Simulation summary

| crystal | space group | theory | result |
|---|---|---|---|
| BiVSbO6 | C2/c, #15 | HSE06 | magnitude of the largest V magnetic moment within atomic spheres 0.80 μ_B |
| NdOsSi3 | I4mm, #107 | r²SCAN | Nd 5d partial density of states at the Fermi level per eV per Nd atom 0.27; Os 5d partial density of states at the Fermi level per eV per Os atom 0.50; Si 3p partial density of states at the Fermi level per eV per Si atom 0.20 |
| Sr2PdIn6 | P-3m1 | r²SCAN | average Bader charge of Sr 1.33 e; average Bader charge of Pd -0.87 e; average Bader charge of In -0.30 e |
| Mg2Au2In | P4/mbm, #127 | r²SCAN | per-atom electron population of the occupied Au(5d) states 9.8; occupied Au 5d band center relative to the Fermi level -5.22 eV; per-atom electron population of the occupied In(5s) states 1.5; occupied In 5s band center relative to the Fermi level -5.67 eV; per-atom electron population of the occupied In(5p) states 2.8; occupied In 5p band center relative to the Fermi level -3.28 eV |
| Pd8As2Se | C2/m, #12 | r²SCAN | average QTAIM atomic volume of Pd 16.0 Å³; average QTAIM atomic volume of As 13.7 Å³; average QTAIM atomic volume of Se 17.4 Å³ |
| Mn2FeN2 | I4/mmm | r²SCAN | NN Fe–N separation 1.88 Å; NN Mn–N separation 2.08 Å |
| Y2Pd4AlSn | P-3m1, #164 | r²SCAN | modulus of elasticity in shear 38.8 GPa; elastic modulus 105 GPa; Poisson coefficient 0.35; volumetric mass density 7.98 g/cm3; B 113 GPa; universal anisotropy factor A_U 0.11 |
| Sc2H2Br3Cl | P3m1, #156 | r²SCAN+rVV10 | V/N 18.6 Å^3/atom |